Relaxed structures from a DFT study of a regular Si atom (as a self-trapping site) near the interface of SiO2 on Si(001) (model 3)

They can include metastable forms and reference structures, such as a clean host or a free molecule. Learned potentials proposed many of the starting structures, and made any amorphous part.

A periodic cell (H6O69Si133, charge -1, net moment 1 μB), relaxed in r2SCAN:
208
Lattice="10.8886 0 0 0 10.8886 0 0.5359 0.1607 30.0152" pbc="T T T"
O 8.324 2.702 0.249
O 2.816 8.191 0.152
Si 1.663 7.101 0.624
Si 3.935 9.311 0.642
Si 1.297 1.29 0.736
Si 4.407 4.107 0.652
Si 7.253 1.564 0.791
Si 9.437 3.77 0.849
Si 7.461 7.379 0.79
Si 9.146 9.1 0.766
Si 2.823 5.409 1.86
Si 2.837 0.031 1.984
Si 8.334 5.517 1.983
Si 0.096 8.207 1.985
Si 5.581 8.211 1.956
Si 5.683 2.772 2.073
Si 8.302 10.844 2.112
Si 0.044 2.612 2.191
Si 4.232 1.386 3.344
Si 1.493 4.082 3.334
Si 4.224 6.763 3.277
Si 6.99 4.167 3.416
Si 9.721 6.79 3.395
Si 1.461 9.567 3.363
Si 6.843 9.566 3.426
Si 9.63 1.265 3.538
Si 2.857 8.152 4.643
Si 2.86 2.738 4.7
Si 0.17 5.429 4.745
Si 5.561 5.472 4.731
Si 8.284 8.167 4.694
Si 5.535 0.042 4.775
Si 8.294 2.74 4.768
Si 0.148 10.845 4.826
Si 1.507 1.376 6.1
Si 6.918 1.395 6.12
Si 4.212 4.096 6.083
Si 9.685 4.073 6.108
Si 1.526 6.813 6.073
Si 6.935 6.827 6.091
Si 4.177 9.517 6.072
Si 9.632 9.492 6.119
Si 8.302 5.441 7.426
Si 2.867 5.457 7.447
Si 0.133 8.142 7.433
Si 5.562 8.188 7.436
Si 2.841 10.883 7.44
Si 8.288 10.898 7.449
Si 0.142 2.715 7.465
Si 5.564 2.75 7.454
Si 4.201 1.374 8.782
Si 9.652 1.36 8.828
Si 1.509 4.081 8.806
Si 6.947 4.095 8.809
Si 4.222 6.822 8.822
Si 9.669 6.784 8.793
Si 1.472 9.522 8.797
Si 6.912 9.551 8.809
Si 11.027 5.422 10.146
Si 8.289 8.153 10.105
Si 5.545 10.933 10.145
Si 2.873 2.727 10.158
Si 8.289 2.732 10.18
Si 5.597 5.455 10.163
Si 2.84 8.185 10.162
Si 11.015 10.873 10.166
Si 1.515 1.353 11.504
Si 6.875 1.4 11.536
Si 4.246 4.087 11.524
Si 9.676 4.087 11.535
Si 1.501 6.771 11.506
Si 6.963 6.816 11.521
Si 9.621 9.493 11.482
Si 4.186 9.59 11.511
Si 11.057 2.707 12.843
Si 10.957 8.086 12.811
Si 5.577 8.223 12.795
Si 8.213 10.842 12.791
Si 2.909 5.449 12.873
Si 8.321 5.453 12.902
Si 2.848 10.925 12.931
Si 5.56 2.775 12.97
Si 9.597 1.31 14.053
Si 1.426 9.434 14.111
Si 1.564 4.053 14.21
Si 4.279 6.893 14.187
Si 6.883 9.526 14.239
Si 6.968 4.159 14.328
Si 9.662 6.791 14.315
Si 4.198 1.412 14.366
Si 10.879 10.747 15.368
Si 8.376 2.673 15.513
Si 2.812 8.175 15.502
Si 11.102 5.39 15.571
Si 5.761 5.758 15.634
Si 8.258 8.193 15.625
Si 3.044 2.975 15.742
Si 5.579 10.904 15.661
O 1.06 0.871 16.097
Si 10.107 3.647 16.764
Si 7.264 1.152 16.91
Si 4.215 4.631 16.851
Si 1.789 6.562 16.872
Si 4 9.63 16.875
Si 9.397 9.757 16.889
Si 0.817 2.008 17.223
O 2.333 2.605 17.238
Si 6.908 7.131 17.241
O 3.012 5.611 17.419
O 8.344 10.908 17.431
H 3.095 10.557 17.611
O 5.007 4.01 18.137
H 9.708 4.023 18.134
O 6.748 1.995 18.218
O 1.07 7.207 18.189
O 9.986 8.998 18.229
Si 5.374 8.534 18.369
O 11.195 1.224 18.549
Si 6.304 3.405 18.872
O 7.55 4.454 18.908
O 9.554 6.436 18.945
Si 10.613 7.675 18.936
Si 7.975 6.024 19.116
O 5.988 9.81 19.237
O 4.766 7.514 19.523
Si 10.912 1.226 20.132
O 5.839 3.121 20.381
O 11.041 8.111 20.438
O 9.323 1.161 20.501
O 0.658 2.586 20.702
O 7.714 6.32 20.714
Si 5.651 10.39 20.715
O 0.694 10.76 20.739
O 4.667 0.781 20.756
O 3.252 2.944 21.021
Si 4.561 7.659 21.127
Si 4.72 2.332 21.228
O 1.589 4.95 21.413
Si 10.932 9.419 21.382
O 7.034 10.875 21.375
O 3.037 7.25 21.482
O 4.914 9.193 21.536
Si 8.594 0.232 21.625
Si 1.781 3.33 21.581
O 9.352 9.691 21.641
O 5.515 6.675 21.977
Si 7.012 6.104 22.164
Si 2.333 6.062 22.323
O 6.985 4.544 22.628
O 5.217 2.507 22.764
O 0.79 9.152 22.783
O 8.753 0.941 23.061
O 1.531 2.817 23.09
O 3.478 5.238 23.12
O 1.347 6.684 23.436
O 7.717 6.949 23.357
Si 6.209 3.488 23.594
H 1.982 3.237 23.83
Si 0.667 8.053 23.957
O 10.02 7.735 24.256
O 7.219 2.554 24.44
Si 8.099 1.196 24.508
O 5.344 4.346 24.662
Si 3.927 5.11 24.658
Si 8.582 7.205 24.702
O 7.188 10.796 24.931
O 2.752 4.204 25.324
O 4.058 6.567 25.33
O 1.36 8.607 25.289
O 9.328 1.428 25.532
O 8.727 5.805 25.519
O 7.952 8.355 25.665
O 5.437 8.824 25.738
Si 6.885 9.549 25.935
H 2.833 10.581 25.862
O 0.764 2.687 26.17
Si 4.545 7.65 26.436
Si 2.143 9.425 26.445
Si 2.042 3.562 26.63
Si 10.162 2.228 26.657
O 9.357 3.603 26.987
Si 8.976 5.184 26.998
O 3.243 8.383 27.064
O 3.13 2.608 27.343
O 5.301 4.141 27.424
O 6.938 10.173 27.434
O 5.402 6.821 27.541
O 1.639 4.777 27.603
O 1.09 9.954 27.555
O 5.383 1.432 27.743
O 10.196 6.021 27.69
O 7.608 5.36 27.832
O 10.356 1.184 27.884
Si 4.582 2.807 28.027
Si 6.026 5.434 28.114
Si 6.158 0.219 28.509
Si 0.582 5.522 28.574
Si 11.03 10.764 28.59
O 9.925 9.744 29.199
O 1.378 6.722 29.303
O 5.099 10.177 29.305
H 7.708 7.3 29.371
O 7.214 0.922 29.497
O 4.431 3.102 29.609
O 10.903 4.439 29.617
O 5.769 5.346 29.715
H 2.357 2.403 29.768
O 0.983 0.345 29.879

A periodic cell (H6O69Si133, charge -1, net moment 1 μB), relaxed in HSE06:
208
Lattice="10.8886 0 0 0 10.8886 0 0.5359 0.1607 30.0152" pbc="T T T"
O 2.823 8.184 0.184
O 8.32 2.704 0.284
Si 1.672 7.094 0.649
Si 4.416 4.115 0.664
Si 3.94 9.305 0.67
Si 1.302 1.281 0.753
Si 7.253 1.561 0.815
Si 7.473 7.38 0.827
Si 9.159 9.104 0.791
Si 9.435 3.768 0.877
Si 2.837 5.411 1.886
Si 2.832 0.019 2.009
Si 8.336 5.514 2.016
Si 0.102 8.201 2.007
Si 5.587 8.208 1.983
Si 5.679 2.77 2.088
Si 8.305 10.843 2.134
Si 0.049 2.605 2.206
Si 1.499 4.078 3.347
Si 4.231 6.763 3.3
Si 4.23 1.382 3.358
Si 6.986 4.163 3.435
Si 9.726 6.787 3.416
Si 1.462 9.559 3.387
Si 6.847 9.565 3.445
Si 9.634 1.263 3.556
Si 2.861 2.735 4.713
Si 2.86 8.148 4.661
Si 8.286 8.165 4.708
Si 5.535 0.042 4.788
Si 8.295 2.737 4.78
Si 0.176 5.424 4.758
Si 5.563 5.469 4.75
Si 0.148 10.841 4.842
Si 1.508 1.374 6.11
Si 6.919 1.393 6.128
Si 4.212 4.092 6.094
Si 9.687 4.071 6.115
Si 1.529 6.809 6.085
Si 6.937 6.825 6.102
Si 4.178 9.516 6.081
Si 9.631 9.49 6.13
Si 8.305 5.439 7.428
Si 0.133 8.138 7.435
Si 5.562 8.187 7.441
Si 2.842 10.88 7.443
Si 0.141 2.713 7.469
Si 5.565 2.748 7.457
Si 2.868 5.453 7.454
Si 8.287 10.896 7.452
Si 4.201 1.372 8.78
Si 9.651 1.358 8.826
Si 1.508 4.079 8.805
Si 6.948 4.092 8.806
Si 4.221 6.82 8.821
Si 9.67 6.781 8.791
Si 1.472 9.519 8.794
Si 6.912 9.55 8.808
Si 2.872 2.724 10.149
Si 11.026 5.422 10.14
Si 8.289 8.15 10.096
Si 5.545 10.932 10.139
Si 8.287 2.729 10.174
Si 5.598 5.453 10.154
Si 2.837 8.183 10.156
Si 11.014 10.87 10.157
Si 1.515 1.349 11.489
Si 6.874 1.398 11.529
Si 4.245 4.085 11.51
Si 9.673 4.087 11.521
Si 1.499 6.77 11.498
Si 6.962 6.815 11.507
Si 9.621 9.491 11.469
Si 4.183 9.589 11.498
Si 11.056 2.705 12.82
Si 10.955 8.088 12.799
Si 5.573 8.221 12.776
Si 8.213 10.836 12.776
Si 2.91 5.447 12.856
Si 8.317 5.452 12.883
Si 2.845 10.923 12.915
Si 5.556 2.773 12.956
Si 9.6 1.31 14.028
Si 1.426 9.438 14.097
Si 1.56 4.05 14.183
Si 4.277 6.892 14.168
Si 6.876 9.521 14.218
Si 4.192 1.409 14.348
Si 6.962 4.161 14.305
Si 9.653 6.792 14.293
Si 10.869 10.746 15.35
Si 8.372 2.672 15.477
Si 11.099 5.389 15.534
Si 2.812 8.173 15.483
Si 5.756 5.758 15.615
Si 8.237 8.181 15.605
Si 5.576 10.901 15.637
Si 3.03 2.971 15.718
O 1.035 0.851 16.117
Si 10.098 3.651 16.721
Si 4.204 4.627 16.822
Si 1.782 6.557 16.842
Si 7.261 1.154 16.877
Si 4.004 9.625 16.855
Si 9.378 9.748 16.852
Si 0.802 2.017 17.211
O 2.318 2.606 17.208
Si 6.896 7.124 17.232
O 3.003 5.606 17.385
O 8.336 10.907 17.391
H 3.098 10.554 17.584
O 5.005 4.01 18.102
H 9.685 4.046 18.081
O 6.747 2.006 18.176
O 1.051 7.196 18.152
O 9.976 8.987 18.181
Si 5.367 8.532 18.362
O 11.178 1.28 18.559
Si 6.295 3.404 18.844
O 7.538 4.454 18.895
O 9.543 6.441 18.934
Si 10.604 7.676 18.903
Si 7.97 6.019 19.11
O 5.976 9.809 19.228
O 4.764 7.519 19.521
Si 10.904 1.248 20.139
O 5.818 3.113 20.346
O 11.042 8.131 20.394
O 9.318 1.179 20.517
O 4.662 0.778 20.746
O 0.65 2.594 20.733
O 7.718 6.305 20.709
Si 5.646 10.39 20.705
O 0.685 10.772 20.718
O 3.244 2.938 21.028
Si 4.568 7.663 21.124
Si 4.714 2.328 21.212
Si 10.926 9.427 21.348
O 1.595 4.949 21.441
O 7.032 10.873 21.356
O 3.05 7.241 21.483
O 4.911 9.198 21.529
Si 8.588 0.229 21.618
Si 1.782 3.33 21.601
O 9.346 9.691 21.605
O 5.536 6.697 21.975
Si 7.024 6.106 22.163
Si 2.34 6.069 22.336
O 6.971 4.551 22.631
O 5.226 2.504 22.739
O 0.775 9.155 22.75
O 8.743 0.903 23.069
O 1.544 2.814 23.108
O 3.48 5.251 23.14
O 1.354 6.709 23.435
O 7.747 6.937 23.355
Si 6.204 3.481 23.583
H 1.977 3.245 23.849
Si 0.67 8.078 23.944
O 10.032 7.755 24.27
O 7.22 2.548 24.417
Si 8.098 1.194 24.51
O 5.329 4.311 24.662
Si 3.93 5.104 24.672
Si 8.596 7.215 24.705
O 7.185 10.808 24.963
O 2.744 4.219 25.343
O 4.09 6.554 25.343
O 1.375 8.66 25.255
O 9.331 1.449 25.52
O 8.749 5.825 25.535
O 7.949 8.365 25.655
O 5.441 8.823 25.765
H 2.852 10.6 25.904
Si 6.885 9.553 25.954
O 0.771 2.686 26.189
Si 4.548 7.644 26.449
Si 2.146 9.434 26.446
Si 2.046 3.565 26.648
Si 10.163 2.231 26.656
O 9.365 3.609 26.989
Si 8.988 5.191 27.008
O 3.231 8.369 27.05
O 3.145 2.62 27.35
O 5.326 4.135 27.441
O 6.932 10.172 27.455
O 1.636 4.764 27.633
O 5.396 6.816 27.561
O 1.081 9.942 27.553
O 10.205 6.016 27.712
O 5.38 1.431 27.781
O 7.617 5.373 27.833
O 10.347 1.168 27.869
Si 4.59 2.814 28.044
Si 6.037 5.434 28.127
Si 6.16 0.217 28.537
Si 0.585 5.515 28.602
Si 11.032 10.762 28.59
O 9.94 9.747 29.226
O 1.389 6.705 29.335
O 5.11 10.176 29.342
H 7.724 7.292 29.41
O 7.218 0.919 29.522
O 4.424 3.126 29.62
O 10.895 4.444 29.647
O 5.786 5.344 29.727
H 2.399 2.399 29.814
O 0.996 0.364 29.86
